Simulation summary

CoRh$_2$Te$_4$ (No. 12) | r2SCAN | d$_{NN}$(Rh–Te): 2.65 Å | d$_{NN}$(Co–Te): 2.71 Å
GaP$_2$O$_6$F (No. 15) | r2SCAN | atomic volume: 13 Å^3/atom